Formula	Functional	Transition-state Ta–Cl bond length for the bond being broken [Å]	TS Cl···H distance (bond formation) [Å]	ν‡ (magnitude of the imaginary frequency, fixed slab) [cm^-1]	q_ads(TS), net Bader charge [e]	ZPE difference between transition state and initial state [eV]
the reaction TaCl* + H* → Ta* + HCl* on Al-terminated Al3Ta(110)	rev-vdW-DF2	4.04	1.34	22	-0.57	0.00